{"compound": "amorphous form of InGaZnO4", "system": "Zn atom (bonded to 4 O; 3.04 Å from the defect) at an O vacancy holding two H (charge +2; as one H on metal and a hydroxyl; the missing O was bonded to 3 In; nearest metals In at 2.0 Å, In at 2.1 Å, In at 2.3 Å, Zn at 3.1 Å and In at 3.2 Å)", "method": "LAK on r2SCAN geometries", "remark": "such values missed their lab check; a learned potential made the glass", "quadrupole coupling C_Q of ⁶⁷Zn [MHz]": 28.1}